{"compound": "Zr3Ir2PdIn2Al", "space_group": "Amm2", "method": "r²SCAN", "nearest-neighbour Pd–Al distance [Å]": 2.51, "nearest-neighbour Ir–Al distance [Å]": 2.68, "nearest-neighbour Pd–In distance [Å]": 2.71, "nearest-neighbour Zr–Ir distance [Å]": 2.74}